Calculated properties

We ran LAK on r2SCAN geometries on an O atom (bonded to 2 Ga and 1 Zn; 3.72 Å from the defect) at an O vacancy holding one H (charge +1; as H on metal; the missing O was bonded to 2 Ga and 1 Zn; nearest metals Ga at 1.8 Å, Zn at 1.8 Å, Ga at 2.9 Å, Zn at 3.8 Å and Ga at 3.9 Å) in non-crystalline InGaZnO4 (remark: such values missed their lab check; a learned potential made the glass) and found that its quadrupole coupling C_Q of ¹⁷O is 4.52 MHz.

When an O atom (bonded to 3 In and 1 Zn; 3.43 Å from the defect) at interstitial H (charge +1; as a hydroxyl; nearest metals In at 2.5 Å, In at 2.7 Å, Ga at 2.7 Å, In at 2.8 Å and In at 2.9 Å) in amorphous In-Ga-Zn-O (In:Ga:Zn = 10:1:1) is calculated with r2SCAN meta-GGA (remark: such values missed their lab check; a learned potential made the glass; includes a lasting rearrangement of the glass), the quadrupole coupling C_Q of ¹⁷O is 1.40 MHz and the field-gradient asymmetry η is 0.46.

We ran r2SCAN meta-GGA on an O atom (bonded to 3 In and 1 Ga; 3.05 Å from the defect) at an O vacancy holding one H (charge +1; as H on metal; the missing O was bonded to 1 In, 1 Ga and 1 Zn; nearest metals Ga at 1.8 Å, In at 2.3 Å, Zn at 2.6 Å, Ga at 3.3 Å and Zn at 3.5 Å) in amorphous In-Ga-Zn-O (In:Ga:Zn = 2:1:1) (remark: such values missed their lab check; a learned potential made the glass) and found that its quadrupole coupling C_Q of ¹⁷O is 2.78 MHz and its field-gradient asymmetry η is 0.68.

When an O atom (bonded to 3 In at 2.11 to 2.21 Å) in non-crystalline In2O3 (defect-free, quenched sample 1) is calculated with r2SCAN with semicore states (remark: such values missed their lab check; a learned potential made the glass), the quadrupole coupling C_Q of ¹⁷O is 4.95 MHz.

We ran HSE06 on r2SCAN geometries on an O atom (bonded to 4 Ga; 3.17 Å from the defect) at an O vacancy holding one H (charge -1; as H on metal; the missing O was bonded to 3 Ga; nearest metals Ga at 1.7 Å, Ga at 1.9 Å, Ga at 2.3 Å, Ga at 3.4 Å and Ga at 3.6 Å) in non-crystalline Ga2O3 (remark: such values missed their lab check; a learned potential made the glass; metals trap two of the electrons, and in HSE06 such forms are almost never as stable as charge +1) and found that its quadrupole coupling C_Q of ¹⁷O is 1.82 MHz.

We ran r2SCAN with semicore states on an O atom (bonded to 2 In and 2 Ga at 1.88 to 2.36 Å) in amorphous In-Ga-Zn-O (In:Ga:Zn = 2:2:1) (defect-free, quenched sample 6) (remark: such values missed their lab check; a learned potential made the glass) and found that its quadrupole coupling C_Q of ¹⁷O is -4.00 MHz.

When an O atom (bonded to 1 In and 3 Zn; 2.90 Å from the defect) at interstitial H (charge -1; as H on metal; nearest metals In at 1.8 Å, Ga at 2.2 Å, Zn at 2.3 Å, In at 3.1 Å and In at 3.3 Å) in amorphous In-Ga-Zn-O (In:Ga:Zn = 3:1:2) is calculated with HSE06 on r2SCAN geometries (remark: such values missed their lab check; a learned potential made the glass; usually not the lowest form at this charge), the quadrupole coupling C_Q of ¹⁷O is -2.80 MHz.

When an O atom (bonded to 4 In at 2.16 to 2.35 Å) in amorphous In-Ga-Zn-O (In:Ga:Zn = 5:1:3) (defect-free, quenched sample 1) is calculated with r2SCAN with semicore states (remark: such values missed their lab check; a learned potential made the glass), the quadrupole coupling C_Q of ¹⁷O is -2.31 MHz.

When an O atom (bonded to 2 In and 2 Zn; 2.96 Å from the defect) at an O vacancy holding one H (charge -1; as H on metal; the missing O was bonded to 1 In and 2 Zn; nearest metals Zn at 1.9 Å, Zn at 2.3 Å, Zn at 2.9 Å, In at 2.9 Å and Zn at 3.3 Å) in amorphous In-Ga-Zn oxide (In:Ga:Zn = 1:1:2) is calculated with HSE06 on r2SCAN geometries (remark: such values missed their lab check; a learned potential made the glass; it may ionize in a larger cell; metals trap two of the electrons, and in HSE06 such forms are almost never as stable as charge +1; includes a lasting rearrangement of the glass), the quadrupole coupling C_Q of ¹⁷O is 2.42 MHz.

We ran r2SCAN meta-GGA on an O atom (bonded to 1 In and 2 Ga at 1.83 to 2.13 Å) in indium gallium oxide (amorphous, 2 In per 1 Ga) (defect-free, quenched sample 1) (remark: such values missed their lab check; a learned potential made the glass) and found that its quadrupole coupling C_Q of ¹⁷O is 5.81 MHz and its field-gradient asymmetry η is 0.02.

We ran HSE06 on r2SCAN geometries on an O atom (bonded to 1 In and 2 Ga; to 1 In, 2 Ga and 1 Zn without the defect; 2.38 Å from the defect) at an O vacancy (charge +2; the missing O was bonded to 1 Ga and 3 Zn; nearest metals Zn at 2.1 Å, Zn at 2.4 Å, Ga at 2.5 Å, Ga at 2.9 Å and Zn at 3.2 Å) in amorphous In-Ga-Zn-O (In:Ga:Zn = 1:3:6) (remark: such values missed their lab check; a learned potential made the glass; the structure isn't a minimum in HSE06; includes a lasting rearrangement of the glass) and found that its quadrupole coupling C_Q of ¹⁷O is 4.94 MHz.

We ran HSE06 on r2SCAN geometries on an O atom (bonded to 1 Ga and 2 Zn; 3.38 Å from the defect) at interstitial H (charge +1; as a hydroxyl; nearest metals Zn at 2.4 Å, In at 2.4 Å, In at 2.7 Å, In at 2.8 Å and In at 3.0 Å) in amorphous In-Ga-Zn-O (In:Ga:Zn = 4:2:3) (remark: such values missed their lab check; a learned potential made the glass) and found that its quadrupole coupling C_Q of ¹⁷O is 4.87 MHz.

When an O atom (bonded to 4 Zn at 1.92 to 2.03 Å) in indium zinc oxide (amorphous, 1 In per 2 Zn) (defect-free, quenched sample 1) is calculated with HSE06 on r2SCAN geometries (remark: such values missed their lab check; a learned potential made the glass), the quadrupole coupling C_Q of ¹⁷O is -1.11 MHz.

We ran r2SCAN meta-GGA on an O atom (neighbours Zn at 1.97 Å (which has 4 O), In at 2.20 Å (5 O), In at 2.27 Å (7 O), In at 2.37 Å (6 O); 2.76 Å from the defect) at an O vacancy (charge +2; the missing O was bonded to 3 In; nearest metals In at 2.1 Å, In at 2.6 Å, In at 3.4 Å, In at 3.5 Å and In at 3.5 Å) in indium zinc oxide (amorphous, 2 In per 1 Zn) (remark: such values missed their lab check; a learned potential made the glass) and found that its quadrupole coupling C_Q of ¹⁷O is -2.89 MHz and its field-gradient asymmetry η is 0.32.

When an O atom (bonded to 2 In and 2 Ga; 2.74 Å from the defect) at an O vacancy holding two H (charge 0; as two H on metals; the missing O was bonded to 3 In; nearest metals In at 2.1 Å, In at 2.1 Å, In at 2.1 Å, Ga at 3.2 Å and Zn at 3.7 Å) in amorphous In-Ga-Zn-O (In:Ga:Zn = 1:2:1) is calculated with r2SCAN meta-GGA (remark: such values missed their lab check; a learned potential made the glass), the quadrupole coupling C_Q of ¹⁷O is -2.26 MHz and the field-gradient asymmetry η is 0.84.

We ran HSE06 on r2SCAN geometries on an O atom (bonded to 1 Ga and 2 Zn; 3.60 Å from the defect) at interstitial H (charge +1; as a hydroxyl; nearest metals Zn at 2.4 Å, Zn at 2.4 Å, Zn at 2.6 Å, Zn at 2.8 Å and Zn at 2.8 Å) in gallium zinc oxide (amorphous, 1 Ga per 5 Zn) (remark: such values missed their lab check; a learned potential made the glass; includes a lasting rearrangement of the glass) and found that its quadrupole coupling C_Q of ¹⁷O is 4.35 MHz.